Simulation summary

At the PBEsol level, Ag3 Pd1 [#221] shows a ρ<sub>calc</sub> of 11.13 g/cm^3, a nearest-neighbor distance averaged over all atoms of 2.831 Å, a cell parameter a of 4.003 Å, an average distance d<sub>avg</sub> from Ag to the 12 nearest atoms of 2.831 Å and an average distance d<sub>avg</sub> from Pd to the 12 nearest atoms of 2.831 Å.